r2SCAN+rVV10 gives ScBi2Tl3Se6 in C2/m a main component Vzz of the EFG tensor at Bi of -2.63 ×10²¹ V/m², a ηQ(Bi) of 0.24, a magnitude of e²qQ/h at the Bi site of 26.8 MHz, a highest Bi NQR frequency of 4.45 MHz, a main component Vzz of the EFG tensor at Sc of 0.33 ×10²¹ V/m² and a ηQ(Sc) of 0.76.
r2SCAN+rVV10 gives KFr4Br5 in I4/m a main component Vzz of the EFG tensor at Fr of 6.32 ×10²¹ V/m², a ηQ(Fr) of 0.57, a main component Vzz of the EFG tensor at K of 1.23 ×10²¹ V/m², a ηQ(K) of 0.00, a magnitude of e²qQ/h at the K site of 1.80 MHz and a highest K NQR frequency of 0.898 MHz.